DFT results

tricarbonyl(1,3-cyclohexadiene)ruthenium adsorbed on amorphous SiO2 with 4.1 Si-CH3 per nm², coverage 0.69 per nm², intact; r2SCAN+rVV10 (remark: one small patch, and a learned potential made the glass); deformation energy of the surface 0.01 eV; deformation energy of the adsorbate 0.01 eV; interaction energy of the deformed adsorbate and surface -0.61 eV; nonlocal dispersion term of the adsorption energy -0.43 eV
(2×2) phase of fcc-site O on Ir(111) at 1/4 ML coverage, C atom (bonded to 3 H and N; C-N 1.45 Å; one of 4 alike) of intact adsorbed HfCp(NMe2)3, at a coverage of 0.98/nm²; RPBE ΔSCF on r2SCAN+rVV10 geometries (remark: its lab check passed, but had no case like this; the hole is probably overscreened in this small cell; a charge-transfer final state, so the main line may lie higher); core-level C 1s binding energy (from the Fermi level, calibrated to one measured line) 285.43 eV
Si, technetium at a substitutional site (Tc_Si), charge 0, spin 1/2, about D2d symmetry, nucleus: Si with 3 Si at 2.36 Å and 1 Tc at 2.37 Å, 2.37 Å from the atom with the most spin, mean of 4 alike; r2SCAN on HSE06 geometries (remark: the isotropic part lacks core polarization); isotropic ²⁹Si hyperfine coupling a 33.7 MHz; axial ²⁹Si hyperfine coupling b (A∥ = a + 2b) 1.33 MHz
amorphous InGaZnO4 of low density (5.24 g/cm³), O atom (neighbours Ga at 1.89 Å (which has 4 O), In at 2.12 Å (3 O), In at 2.15 Å (5 O); 3.39 Å from the defect) at an O vacancy (charge 0; the missing O was bonded to 2 In and 2 Zn; nearest metals In at 1.5 Å, Zn at 2.3 Å, In at 2.3 Å, Zn at 3.3 Å and Ga at 3.4 Å); LAK with a full core hole on r2SCAN geometries (remark: such values missed their lab check; a learned potential made the glass); shift of the onset of the O K-edge absorption (relative to the same atom without the defect) -0.59 eV; shift of the centroid of the O K-edge absorption (relative to the same atom without the defect) -0.27 eV
bare Ru(0001), reaction Hf(NMe2)4 → C8H23HfN4* + H* (by C-H scission; Hf(NMe2)4 = tetrakis(dimethylamido)hafnium) at a full inhibitor layer of butanoic acid (bound by nPrCOOH → C4H7O2* + ½ H2; 6.3 per nm²), less one molecule per cell,, 1.57 nm² cell; optB88-vdW//r2SCAN+rVV10 (remark: not checked against measurements); transition-state energy (relative to the separated reactants) 1.61 eV; activation barrier (from the adsorbed state) 2.38 eV; shift of the transition-state energy by the inhibitor (inhibited less uninhibited surface, each at its best site) 4.33 eV
amorphous Si3N4, surface groups: 4.3 NH2/nm² + 4.3 NH/nm², reaction [C11H19O2]* + HfCp(NMe2)3 → NMe2* + [C11H19O2]Hf(C5H5)(NMe2)2 (HfCp(NMe2)3 = (cyclopentadienyl)tris(dimethylamido)hafnium) at a full inhibitor layer of 2,2,6,6-tetramethyl-3,5-heptanedione (enol) (bound by Hthd + NH2* → C11H19O2* + NH3; 1.7 per nm²), 1.16 nm² surface unit cell, gas-phase pressure of 10 Pa; transition-state theory on r2SCAN+rVV10 (remark: not checked against measurements; from a constrained structure, not a true saddle; its edge-sharing tetrahedra may be unusually reactive; one patch of a glass that a learned potential made; the final products' energy is unknown; the slab has a lower form; with estimated vibrations); log10 of the net rate per site in s⁻¹, ignoring competing reactions (150 °C) -86.5; log10 of the net rate per site in s⁻¹, ignoring competing reactions (250 °C) -70.8; log10 of the net rate per site in s⁻¹, ignoring competing reactions (350 °C) -60.1
free-standing (101) slab of polar orthorhombic (Pca21) HfO2 with 4 cation layers, P along [001], double-sided H2O adsorption (3 per face) with 1 H⁺ removed at P+ and re-adsorbed at P−, all per 36 Å² cell; r2SCAN+rVV10 (remark: not checked against measurements); spacing between cation layers 1 and 2 (counted from the polarization's positive face) 1.679 Å; spacing between cation layers 2 and 3 (counted from the polarization's positive face) 1.874 Å; spacing between cation layers 3 and 4 (counted from the polarization's positive face) 1.784 Å
gaseous SnCl4(NCMe), name: (acetonitrile)tetrachlorotin; binary-encounter-Bethe (BEB) theory on Hartree-Fock orbitals with an ωB97M-V threshold (remark: not checked against measurements); total electron-impact ionization cross section at 12 eV 0.258 Å²; total electron-impact ionization cross section at 15 eV 2.46 Å²; total electron-impact ionization cross section at 20 eV 7.49 Å²; total electron-impact ionization cross section at 30 eV 14.5 Å²; total electron-impact ionization cross section at 50 eV 20.2 Å²; total electron-impact ionization cross section at 70 eV 21.3 Å²
reaction Al(CH3CH(CH2)CH3)Cl2* → AlCl2* + CH3CH(CH2)CH3* on Al/Ni-terminated NiAl(110); r2SCAN+rVV10//rev-vdW-DF2 (remark: this method puts whole depositions too far uphill); reaction energy (each species adsorbed separately) 0.44 eV
SrTiO3 (perovskite), (110) film clamped to the lattice of SrNbO3, space group Cc, pseudocubic axes a ≤ b; DFT (PBEsol) (remark: not checked against measurements); lattice constant a 3.921 Å; lattice constant b 3.921 Å; lattice constant c 4.009 Å; volume per formula unit 61.56 Å³; mean bond angle at the anions that join octahedra 168.2 degrees; largest deviation of a cell angle from 90° 2.6 degrees
amorphous HfAl2O5, reaction Hf-O + H2O → Hf-OH + H-O of one molecule with one Hf-O bond, at one 2 Å bond picked as typical, with the attacked Hf bonded to 7 O, and the leaving O to 1 Al and 2 Hf at angles of 103° and 121° to the bond; PBE0-D3(BJ) on r2SCAN+rVV10 geometries (remark: a learned potential made the glass); theoretical gap of the cell at Γ (before the molecule comes) 6.57 eV; theoretical gap of the cell at Γ (with the molecule beside it, before it reacts) 6.41 eV
gas-phase dissociation ZnEt(SiMe3)⁺ → Zn(SiMe3)⁺ + C2H5; ωB97M-V//ωB97X-D3(BJ) (remark: not checked against measurements); dissociation energy at 0 K 1.10 eV
monoclinic ZrO2 (space group P21/c, monoclinic), substitutional chlorine impurity at the oxygen site (Cl_O), charge +2, spin 1/2, on the O site with 3 Zr at a mean 2.09 Å, about C1 symmetry, nucleus: Zr with 7 O at 2.06 to 2.30 Å and 1 Cl at 2.95 Å, 2.19 Å from the atom with the most spin; DD-PBE0 on HSE06 geometries (remark: this charge is never the stable one); quadrupole coupling eQVzz/h of ⁹¹Zr -32.6 MHz; net spin on the atom (in its Voronoi cell) -0.009 electrons
amorphous Al2O3 with 7.2 OH/nm², MoO2Cl2 adsorbed on a full inhibitor layer of 1-octanethiol (bound by OctSH + OH* → C8H17S* + H2O; 4.5 per nm²), A = 1.11 nm² per cell; HSE06-D3(BJ)//r2SCAN+rVV10 (remark: not checked against measurements; one patch of a glass that a learned potential made; the slab has a lower form); molecular adsorption energy (negative if bound) -0.45 eV
In-substituted wurtzite AlN (33.3% cation-site substitution), σ = 0, single SQS configuration, Al32In16N48; DFT (PBEsol) (remark: not checked against measurements); lattice constant a 3.246 Å; lattice constant c 5.236 Å
AlN, germanium–oxygen complex (Ge_Al–O_N), lowest-energy configuration for each charge state; r2SCAN meta-GGA (remark: not checked against measurements); lowest principal value of the elastic dipole (positive if it expands the crystal) (charge -2, Fermi level at the valence band top) 8.9 eV; middle principal value of the elastic dipole (positive if it expands the crystal) (charge -2, Fermi level at the valence band top) 18.7 eV; highest principal value of the elastic dipole (positive if it expands the crystal) (charge -2, Fermi level at the valence band top) 26.1 eV
amorphous oxide with a metal composition of In:Ga:Zn = 5:1:3, O atom (bonded to 2 In and 2 Zn; 2.93 Å from the defect) at interstitial H (charge +1; as a hydroxyl; nearest metals Zn at 2.3 Å, In at 2.6 Å, In at 2.7 Å, In at 2.8 Å and In at 2.9 Å); HSE06 on r2SCAN geometries (remark: such values missed their lab check; a learned potential made the glass); quadrupole coupling C_Q of ¹⁷O 1.07 MHz
vitreous Si2N2O, one Ar atom; r2SCAN+rVV10 (remark: not checked against measurements; a learned potential made the glass; in some cells counted from a lower form of the glass); barrier to diffusion (highest point of the easiest path through the glass, relative to the lowest site, median over 5 cells) 4.34 eV; barrier to diffusion with zero-point energy (highest point of the easiest path through the glass, relative to the lowest site, median over 5 cells) 4.35 eV
gaseous BBr3; PBE0-D3(BJ); dipole moment 0.00 D; HOMO energy -8.27 eV; theoretical HOMO-LUMO gap 6.20 eV; zero-point energy 15.8 kJ/mol; standard entropy at 298 K 324 J/(mol K)
cleavage of the Ge–H bond in the Ge(SiH3)3–H cluster model of SiGe by HF2⁻ in aqueous solution, microsolvated by 3 additional H2O, c(etchant) = 1 mol/L, direct path without an adduct; LC-ωPBE-D3(BJ)/SMD//B3LYP-D4 (remark: this method missed its lab check; ωB97M-V's barriers for Ge and SiGe are far above those from measured etch rates); Gibbs energy barrier at 25 °C (largest rise from the reactants or any minimum reached first) 147.9 kJ/mol; log10 of the Eyring rate per bond in s⁻¹ (25 °C, 1 mol/L of etchant) -13.1
CCCCHO adsorbed on Mo(110); optB88-vdW//rev-vdW-DF2 (remark: the same calculation in rev-vdW-DF2 missed its lab check); formation energy (against CH4(g), H2O(g) and H2(g)) 3.46 eV
Li–Pt pair (neutral atoms, isolated), b = 0 trajectory on the lowest electronic state found, as a function of relative translational energy; scalar-relativistic ωB97M-V (remark: not checked against measurements; lacks spin-orbit coupling, which matters here); distance of closest approach (at 1 eV) 1.523 Å; distance of closest approach (at 3 eV) 1.402 Å; distance of closest approach (at 10 eV) 1.195 Å; distance of closest approach (at 30 eV) 0.980 Å; distance of closest approach (at 100 eV) 0.742 Å
MnP-type NiSi (space group Pnma), Ga migration by the vacancy mechanism, path: the lowest for long-range travel along one line, on Ni's site, paired with a vacancy of Ni; DFT (PBEsol) (remark: a rival form or path lies close; not checked against measurements); migration barrier at a hydrostatic volume change of -1.5% 2.399 eV; migration barrier at a hydrostatic volume change of +1.5% 2.148 eV; migration barrier at -2% biaxial strain in the (001) plane 2.330 eV; migration barrier at +2% biaxial strain in the (001) plane 2.072 eV; migration barrier at -1% strain under uniaxial stress along [100] 2.325 eV; migration barrier at +1% strain under uniaxial stress along [100] 2.219 eV
gas-phase dissociative electron attachment e⁻ + AsH2(NEtMe) → AsH2⁻ + NEtMe; ωB97M-V//ωB97X-D3(BJ) (remark: not checked against measurements); thermochemical threshold energy at 0 K 1.01 eV
W(001)/o-Hf0.5Zr0.5O2/W(001) capacitor, model's only Zr atom bonded to five O in the orthorhombic Hf0.5Zr0.5O2 in a stack; PBEsol on r2SCAN geometries (remark: atoms' shifts narrowly missed their lab check; one small model of the interface; the shift's zero is unsure by a few tenths of an eV); initial-state Zr 3d binding-energy shift (relative to the mean line 3 to 5.5 Å from the metal in the orthorhombic Hf0.5Zr0.5O2) -0.59 eV